When the reaction Ru(tmm)(CO)3 → C7H5O3Ru* + H* (by C-H scission; Ru(tmm)(CO)3 = tricarbonyl(trimethylenemethane)ruthenium) at a full inhibitor layer of butanethiol (bound by BuSH → C4H9* + S* + ½ H2; 2.7 per nm²), less one molecule per cell, on bare W(110) (1.48 nm² cell) is calculated with rev-vdW-DF2//r2SCAN+rVV10 (remark: not checked against measurements; a lower path may exist; other bonds change too; the inhibitors move aside, over an unknown barrier; the top may be a constrained point on the way into the layer), the transition-state energy (relative to the separated reactants) is -0.85 eV and the shift of the transition-state energy by the inhibitor (inhibited less uninhibited surface, each at its best site) is 4.15 eV.
We ran optB88-vdW//r2SCAN+rVV10 on the reaction Hf(MeCp)2Me(OMe) → Hf(MeCp)2(OMe)* + Me* (Hf(MeCp)2Me(OMe) = methoxo(methyl)bis(methylcyclopentadienyl)hafnium) at a full inhibitor layer of 3-hexyne (bound by hexyne → C6H9* + ½ H2; 3.2 per nm²), less one molecule per cell, on Ru(0001) (clean surface) (1.57 nm² of surface per supercell) (remark: not checked against measurements; an unconfirmed saddle) and found that its transition-state energy (relative to the separated reactants) is 0.97 eV, its activation barrier (from the adsorbed state) is 1.78 eV and its shift of the transition-state energy by the inhibitor (inhibited less uninhibited surface, each at its best site) is 2.28 eV.
We ran ωB97M-V//r2SCAN+rVV10 on the reaction O-H* + HfCp(NMe2)3 → O-Hf(C5H5)(NMe2)2* + HNMe2 (HfCp(NMe2)3 = (cyclopentadienyl)tris(dimethylamido)hafnium) at a full inhibitor layer of 1,2,4-triazole (bound by triazole + OH* → C2H2N3* + H2O; 3.4 per nm²) on amorphous SiO2 with 4.1 OH per nm² (1.45 nm² cell) (remark: not checked against measurements; from a constrained structure, not a true saddle; one patch of a glass that a learned potential made; the slab has a lower form) and found that its transition-state energy (relative to the separated reactants) is 0.69 eV, its activation barrier (from the adsorbed state) is 1.72 eV and its shift of the transition-state energy by the inhibitor (inhibited less uninhibited surface, each at its best site) is 2.40 eV.
We ran HSE06-D3(BJ)//r2SCAN+rVV10 on the reaction [C4H9S]* + HfCp2Me2 → Me* + [C4H9S]Hf(C5H5)2Me (HfCp2Me2 = bis(cyclopentadienyl)dimethylhafnium) at a full inhibitor layer of butanethiol (bound by BuSH + OH* → C4H9S* + H2O; 3.3 per nm²), less one molecule per cell, on amorphous HfO2 with 6.7 OH per nm² (1.19 nm² cell) (remark: not checked against measurements; an unconfirmed saddle; one patch of a glass that a learned potential made) and found that its transition-state energy (relative to the separated reactants) is 0.26 eV and its activation barrier (from the adsorbed state) is 1.17 eV.
When the reaction [C5H14NSi]* + HfCl4 → Cl* + [C5H14NSi]HfCl3* at a full inhibitor layer of (dimethylamino)trimethylsilane (bound by SiMe3(NMe2) → SiC5H14N* + ½ H2; 2.0 per nm²) on Mo(110) (clean surface) (1.54 nm² of surface per supercell) is calculated with r2SCAN+rVV10 (remark: not checked against measurements), the transition-state energy (relative to the separated reactants) is 0.38 eV, the activation barrier (from the adsorbed state) is 0.83 eV and the reaction energy (from the separated reactants to the adsorbed products) is -0.02 eV.
When the reaction RuO4 → RuO3* + O* at a full inhibitor layer of HCOOH (bound by HCOOH → CHO2* + ½ H2; 6.7 per nm²), less one molecule per cell, on Cu(111) (clean surface) (1.48 nm² of surface per supercell) is calculated with rev-vdW-DF2//r2SCAN+rVV10 (remark: not checked against measurements; from a constrained structure, not a true saddle; its electronic state is in doubt; the inhibitors move aside, over an unknown barrier), the transition-state energy (relative to the separated reactants) is -0.79 eV, the activation barrier (from the adsorbed state) is 0.95 eV and the shift of the transition-state energy by the inhibitor (inhibited less uninhibited surface, each at its best site) is 1.00 eV.
When the reaction N-H* + MoO2Cl2 → N-MoO2Cl* + HCl at a full inhibitor layer of 1,2-ethanedithiol (bound by ethanedithiol + NH2* → C2H5S2* + NH3; 3.4 per nm²) on amorphous Si3N4 with 4.3 NH2 and 4.3 NH per nm² (1.16 nm² cell) is calculated with r2SCAN+rVV10 (remark: not checked against measurements; its edge-sharing tetrahedra may be unusually reactive; one patch of a glass that a learned potential made; the reference layer relaxed to a lower form; the slab has a lower form), the transition-state energy (relative to the separated reactants) is 0.67 eV, the activation barrier (from the adsorbed state) is 1.37 eV, the reaction energy (from the separated reactants to the adsorbed products) is 0.33 eV and the reaction energy (from the separated reactants to the separated products) is 0.42 eV.
When the reaction [C2H3O2]* + Mo(MeCp)(CO)2(NO) → [C2H3O2]Mo(MeCp)(CO)(NO)* + CO (Mo(MeCp)(CO)2(NO) = dicarbonyl(methylcyclopentadienyl)(nitrosyl)molybdenum) at a full inhibitor layer of acetic acid (bound by AcOH + OH* → C2H3O2* + H2O; 5.4 per nm²), less one molecule per cell, on amorphous Al2O3 surface bearing 7.2 OH groups per nm² (1.11 nm² of surface per supercell) is calculated with r2SCAN+rVV10 (remark: not checked against measurements; an unconfirmed saddle; one patch of a glass that a learned potential made; the reference layer relaxed to a lower form; the slab has a lower form), the transition-state energy (relative to the separated reactants) is 0.98 eV and the activation barrier (from the adsorbed state) is 1.88 eV.
When the reaction Si-O + H2O → Si-OH + H-O of one molecule with one Si-O bond in fluorosilicate glass (SiOF) with 7 atomic percent fluorine (model composition Si36F8O68) (for one representative 1.62 Å Si–O bond, attacked Si coordinated by 4 O, leaving O by 2 Si, Si–O–Si angle 135°) is calculated with rev-vdW-DF2 on r2SCAN+rVV10 geometries (remark: barely checked against measurements; the glass is a bond-switching model; probably about 0.2 eV too low, to judge by coupled cluster on molecules), the transition-state energy (relative to the free gas and the empty glass) is 1.29 eV and the activation barrier (from the molecule's lowest state beside the bond) is 1.68 eV.
When the reaction [C2H3O2]* + HfCl4 → Cl* + [C2H3O2]HfCl3* at a full inhibitor layer of acetic acid (bound by AcOH + OH* → C2H3O2* + H2O; 3.8 per nm²), less one molecule per cell, on amorphous-like RuO2 layer on Ru(0001) with 3.8 surface OH per nm² (modelling Ru's native oxide) (1.57 nm² of surface per supercell) is calculated with optB88-vdW//r2SCAN+rVV10 (remark: not checked against measurements; its electronic state is in doubt; one patch of a glass that a learned potential made; the reference layer relaxed to a lower form), the transition-state energy (relative to the separated reactants) is -1.15 eV, the activation barrier (from the adsorbed state) is 0.55 eV and the reaction energy (from the separated reactants to the adsorbed products) is -1.56 eV.
When the reaction PH3(g) → PH2* + H* (dissociative adsorption; PH2 goes to the Si atom and H to the P atom) at the two atoms of one dimer (bare Si and bare P) on clean Si(001)-2×1 (2.36 nm² cell) is calculated with rev-vdW-DF2//r2SCAN+rVV10 (remark: r2SCAN+rVV10 missed its lab check on barriers; a lower path may exist), the transition-state energy (relative to the separated reactants) is -0.09 eV and the reverse barrier is 1.32 eV.
We ran PBE0-D3(BJ) on r2SCAN+rVV10 geometries on the reaction Y-O + H2O → Y-OH + H-O of one molecule with one Y-O bond in Y2Si2O7 (amorphous) (one representative bond of length 2.37 Å between the attacked Y (bound to 7 O) and the departing O (bound to 1 Si and 2 Y, at 87° and 129° to the bond)) (remark: barely checked against measurements; a learned potential made the glass; other bonds change too; probably about 0.2 eV too low, to judge by coupled cluster on molecules; the search is unsure in glasses with a metal; the attacked bond doesn't fully break) and found that its transition-state energy (relative to the free gas and the empty glass) is 0.92 eV.